G0W0@r2SCAN (with r2SCAN's spin-orbit coupling added) predicts that BaCdSbH in P3m1 has a calculated lowest direct energy gap at the G0W0 level including spin–orbit interaction of 1.62 eV and a calculated ΔE_g (direct minus fundamental, SOC-corrected G0W0) of 0.05 eV.

G0W0@r2SCAN (with r2SCAN's spin-orbit coupling added) predicts that BiTeO3F in P21 has a calculated lowest direct energy gap at the G0W0 level including spin–orbit interaction of 4.64 eV and a calculated ΔE_g (direct minus fundamental, SOC-corrected G0W0) of 0.18 eV.

G0W0@r2SCAN (with r2SCAN's spin-orbit coupling added) gives AgSbP2Se6 in R-3 a calculated lowest direct energy gap at the G0W0 level including spin–orbit interaction of 2.01 eV and a calculated ΔE_g (direct minus fundamental, SOC-corrected G0W0) of 0.03 eV.

G0W0@r2SCAN (with r2SCAN's spin-orbit coupling added) predicts that Mg2ScSbO6 in R3 has a calculated lowest direct energy gap at the G0W0 level including spin–orbit interaction of 6.59 eV and a calculated ΔE_g (direct minus fundamental, SOC-corrected G0W0) of 0.07 eV.